First-principles data

Task: estimate the r²SCAN+D3(BJ) result for BeMgCd2Te2Se2 in Cmm2.
Answer: volume 27.5 Å³/atom

Q: What does vdW-DF3-opt2 give for CdSnTe2 in P3m1, No. 156 (+3% biaxial strain in the (0001) plane)?
A: The energy relative to the unstrained cell is 9.787 meV/atom and the mean in-plane stress, positive in tension is 1.419 GPa.

Q: What does hybrid DFT (HSE06) give for Ba2IrZnO6 in Fm-3m (-1% biaxial strain in the (001) plane) (remark: not the ground state)?
A: The volume is 13.1 Å³/atom.

Q: What does DFT-PBEsol give for Al5GaPAs5 in P3m1, No. 156 (remark: doubtful)?
A: The mean electronic relative permittivity is 9.836 and the long-wavelength refractive index (mean over directions) is 3.136.

Task: estimate the DFT (r2SCAN) result for GaNaRb2I4 in P2/m, No. 10 (at 1 GPa) (remark: without LO-TO splitting).
Answer: highest zone-center phonon 135 cm-1

Task: estimate the HSE12 result for Zn2PdHf in F-43m, No. 216.
Answer: elastic constant C44 65.84 GPa and Poisson's ratio (Hill average) 0.383

Task: estimate the EAM (force field) result for TiW2Ta in Imm2, No. 44.
Answer: lowest optical phonon at the zone centre (negative if imaginary) 103.5 cm⁻¹

Task: estimate the rSCAN result for TaRb2SCl5 in I4mm, No. 107 (remark: doubtful: it includes the strain energy of another functional's geometry).
Answer: formation energy -1.86 eV/atom

Task: estimate the PET-OMat-S (machine-learned potential) result for GaTi2LaC in P4/mmm, No. 123.
Answer: lowest optical phonon at the zone centre (negative if imaginary) -99.41 cm⁻¹

Task: estimate the rVV10 result for Pt3Se4Te2 in P3m1, No. 156 (at 2 GPa).
Answer: volume 22.4 Å³/atom

Q: What does PBEsol+D3 give for Hg2ZnSeTe2 in I-4m2?
A: The shear modulus (Hill average) is 14.95 GPa, the Young's modulus (Hill average) is 40.92 GPa, the elastic constant C11 is 77.38 GPa, the elastic constant C12 is 33.00 GPa, the elastic constant C13 is 45.75 GPa and the elastic constant C33 is 63.48 GPa.

Task: estimate the DFT (r2SCAN) result for Cs2GeF2Cl4 in I4/mmm (at 3 GPa).
Answer: volume 24.3 Å³/atom

Task: estimate the MACE-MPA-0 (machine-learned potential) result for Zn2Hg2PbSe5 in I-4m2, No. 119.
Answer: formation energy -0.42 eV/atom

Task: estimate the DFT-PBEsol result for Sc4Se3STe2 in C2, No. 5 (+2% biaxial strain in the (010) plane, other dimensions held) (remark: doubtful).
Answer: static dielectric constant 24.9

Task: estimate the hybrid DFT (HSE06) result for Sc4As3Se in Cmmm, No. 65 (on the lattice of Sc4As3S).
Answer: calculated band gap 0.00 eV

Q: What does hybrid DFT (HSE06) give for β-cristobalite SiO2 in I-42d, No. 122 (+1.5% biaxial strain in the (110) plane)?
A: The calculated band gap is 7.46 eV.
When unstrained SiO2 (amorphous) is measured, the band gap is 8.8 eV (photoconductivity threshold taken as the gap).

Q: What does GW (G₀W₀@r²SCAN) give for AlInScN3 in P3m1, No. 156 (+1% biaxial strain in the (0001) plane)?
A: The calculated band gap is 2.99 eV.

Q: What does MACE-MPA-0 (machine-learned potential) give for Ga3RhBa in I4mm, No. 107?
A: The lowest optical phonon at the zone centre (negative if imaginary) is 75.36 cm⁻¹.

Task: estimate the DFT-PBEsol result for Hg4CdMg2S7 in R3m, No. 160.
Answer: volume 24.4 Å³/atom

Q: What does DFT (r2SCAN) give for KRbSe in P42/mmc, No. 131?
A: The formation energy is -1.27 eV/atom.

Q: What does DFT-PBEsol give for HgSb2Te2Cl2 in C2/m?
A: The shear modulus (Hill average) is 7.35 GPa, the Young's modulus (Hill average) is 19.66 GPa, the Poisson's ratio (Hill average) is 0.338, the longitudinal speed of sound in a polycrystal is 2.183 km/s and the transverse speed of sound in a polycrystal is 1.081 km/s.

Task: estimate the OFR2 result for Co2Si in Fm-3m, No. 225 (-2% biaxial strain in the (001) plane).
Answer: magnetic moment 0.13 μB/atom

Q: What does rSCAN give for ordered Sc0.5In0.5N in P-4m2, No. 115 (+1.5% uniaxial strain along [001])?
A: The energy relative to the unstrained cell is 0.662 meV/atom and the uniaxial stress, positive in tension is 1.205 GPa.

Q: What does DD-RSH-CAM give for GaAlCaSe4 in Ama2, No. 40?
A: The calculated smallest direct gap is 4.083 eV.

Task: estimate the hybrid DFT (HSE06) result for CaZr2TeO8 in Cmmm (+3% biaxial strain in the (001) plane).
Answer: volume 13.3 Å³/atom

Task: estimate the DFT-PBEsol result for Ca4PBr5 in C2/m, No. 12.
Answer: shear modulus (Hill average) 13.43 GPa, Young's modulus (Hill average) 33.48 GPa, Poisson's ratio (Hill average) 0.247, longitudinal speed of sound in a polycrystal 3.476 km/s and transverse speed of sound in a polycrystal 2.016 km/s

Task: estimate the DFT (r2SCAN) result for alpha-SnS in Pnma, No. 62 (at 3 GPa).
Answer: longest distance from Sn to its first shell of neighbours 2.638 Å and change in volume -8.655 %

Task: estimate the DFT (r2SCAN) result for ordered W0.2Mo0.8C in P-6m2, No. 187.
Answer: formation energy -0.22 eV/atom

Task: estimate the MACE-MPA-0 (machine-learned potential) result for Ga2Rb2SiGe in P-6m2, No. 187 (+3% biaxial strain in the (0001) plane).
Answer: energy relative to the unstrained cell 14.98 meV/atom and mean in-plane stress, positive in tension 2.415 GPa

Task: estimate the DFT-PBEsol result for Al2TiSi in I-4m2, No. 119.
Answer: elastic constant C13 47.75 GPa, elastic constant C33 268.0 GPa, elastic constant C44 90.87 GPa, Drude plasma energy (mean over directions) 1.891 eV, Drude plasma energy (in the basal plane) 2.064 eV and Drude plasma energy (along c) 1.485 eV

Task: estimate the DFT-PBEsol result for BeMgGe2Sb4 in I-4, No. 82.
Answer: formation energy 0.05 eV/atom

Q: What does DFT-PBEsol give for GaAlSb2 in R3m (+2.4% biaxial strain in the (0001) plane)?
A: The energy relative to the unstrained cell is 10.50 meV/atom and the mean in-plane stress, positive in tension is 2.510 GPa.